ωB97M-V//r²SCAN+rVV10 predicts that the reaction Mg(C5H5)2(g) + H* → MgC5H5* + C5H6(g) (exchange with a surface group; the molecule's C atom bonds to the surface group's H atom, and the rest of the molecule stays on the surface) at a surface N adatom on In0.25Ga0.75N(0001)-(2×2):H with N adatoms (1.11 nm² slab cell) (remark: not checked against measurements; one random arrangement of the alloy) has an activation energy from the adsorbed state of 2.15 eV, an apparent barrier referenced to separated reactants of 0.40 eV, a reverse barrier (from the adsorbed state) of 1.17 eV and an overall activation energy, largest rise from any state to a later one, with desorption included of 2.41 eV.
HSE06 + one-dimensional multiphonon theory gives an indium–oxygen divacancy in monoclinic InGaZnO4 [P2/m] (ordered cations, In-site coordination 6 O (2.19 Å mean) and O-site coordination 3 In + 1 Zn (2.12 Å mean), magnetic moment 2 μB at charge +1 and 1 μB at charge 0) (remark: one charge is never the lowest (negative U); the carrier changes its orbital on the way; such values missed their lab check badly, and real capture can be far faster) a direct NMP hole capture cross section, 300 K, charge state 0 of 3.7e-17 cm², a direct NMP hole capture cross section, 150 K, charge state 0 of 5.4e-18 cm², a direct NMP hole capture cross section, 450 K, charge state 0 of 8.8e-17 cm², a hole capture coefficient C_p at 300 K by direct multiphonon capture, initial charge state 0 of 3e-10 cm³/s and a thermal activation energy of σ_p near 300 K, hole capture by the defect in charge state 0 of 0.06 eV.
r²SCAN-D4/SMD//B3LYP-D4 predicts that Si–N bond rupture upon HF attack on the silicon nitride model compound Si(NH2)3-NHSiH3 in aqueous media (extra explicit waters: 3, etchant: 1 M, mechanism: associative) (remark: this method missed its lab check) has a relative Gibbs energy of the post-reaction complex (25 °C, separated reactants as zero) of -84.5 kJ/mol.
HSE06 on r²SCAN geometries predicts that an O atom (bonded to 1 In, 1 Ga and 1 Zn; 3.32 Å from the defect) at interstitial H (charge -1; as H on metal; nearest metals Ga at 1.6 Å, Zn at 2.6 Å, Zn at 2.9 Å, Zn at 3.0 Å and Zn at 3.0 Å) in non-crystalline In–Ga–Zn oxide with [In]:[Ga]:[Zn] = 1:1:4 (remark: such values missed their lab check; a learned potential made the glass; usually not the lowest form at this charge) has a ¹⁷O quadrupolar coupling constant C_Q of 5.53 MHz.
HISS gives missing O atom near the interface of an Al2O3 film on GaN(0001) (amorphous Al2O3 on GaN(000-1) (N face), interface no. 2, 1.1 Å from the interface into the Al2O3, site with 3 Al nearest neighbours) (remark: one site in one model; a nearby site is lower; a lower state of another sort isn't counted; a lower structure may be missing; the same calculation in HSE06 missed its lab check) an E_t − E_v (+2/+1), GaN of 1.68 eV.
r2SCAN predicts that an O atom (bonded to 3 Ga; 3.11 Å from the defect) at an O vacancy (charge +2; the missing O was bonded to 3 Ga; nearest metals Ga at 2.1 Å, Ga at 2.4 Å, Ga at 3.0 Å, Ga at 3.2 Å and Ga at 3.5 Å) in amorphous Ga2O3 (remark: such values missed their lab check; a learned potential made the glass; the structure isn't a minimum in HSE06; includes a lasting rearrangement of the glass) has a ¹⁷O quadrupolar coupling constant C_Q of 5.85 MHz and a η (EFG) of 0.59.
r2SCAN gives N migration by the interstitial mechanism in TiSi2 [Fddd] (with a the shortest axis and c the longest, at the highest saddle for diffusion within the (001) plane, N next to 3 Si and 2 Ti) a partial charge on nitrogen from Bader analysis of -1.87 e and a N Bader volume of 10.9 Å^3.
r²SCAN+rVV10 predicts that a surface O atom (bonded to Zn, and to Si of the adsorbate; 0.1 Å above the adsorbate-free surface's top heavy atom) beside the adsorbed product of the step O-H* + SiMe3(NMe2) → O-SiMe3* + HNMe2 on hydroxylated wurtzite ZnO(0001), with 5.6 bridging OH per nm² (coverage 0.92 per nm²) (remark: the slab has an unscreened polarization field; the product may have lower forms) has a d_O-Zn of 2.09 angstrom and a d(O–Si_ads) of 1.63 angstrom.
r²SCAN+rVV10 gives NEt3 adsorbed on bare monoclinic WO3(001) (associative (non-dissociative) adsorption at 0.92 nm⁻²) a ΔE_ads (negative means binding) of -0.87 eV.
HSE06 (partly with r²SCAN force constants) + T-matrix and Boltzmann transport gives substitutional In on the Al site in alpha-Al2O3 (isotropic average, with 1e20 neutral defects per cm³) (remark: the same calculation in r2SCAN missed its lab check) a reduction in lattice thermal conductivity at 300 K of 25 % and an additional thermal resistivity at 300 K of 9.1 m K/kW.
HSE06 predicts that the complex formed by substitutional Fe on the Ga site and a vacancy on the N sublattice in GaN (charge +3, spin 5/2, about C3v symmetry, nucleus: N with 4 Ga at 1.99 to 2.08 Å and 1 Fe at 2.33 Å, 2.33 Å from the atom with the most spin) has an a_iso(¹⁴N) of 5.27 MHz, a dipolar hyperfine coupling T of ¹⁴N (A∥ = A_iso + 2T) of 1.11 MHz, a quadrupolar coupling constant C_Q for nitrogen-14 of 0.88 MHz, a quadrupole asymmetry parameter of 0.00, a Voronoi spin population of the atom of 0.119 electrons and a s contribution to the site's PAW-sphere spin magnetisation of 0.010 electrons.
optB88-vdW//rev-vdW-DF2 predicts that SiHI adsorbed on Mo(110) (remark: the same calculation in rev-vdW-DF2 missed its lab check; some starts fell apart, so it may be short-lived) has a ΔE_f (vs. SiH4(g), HI(g), H2(g)) of -2.63 eV.